Simulation summary

crystal & space group & theory & formation energy from the elements [eV per atom] \\
\hline
AgScMoO₅ & P2₁2₁2₁, orthorhombic & DFT-r2SCAN & -2.27 \\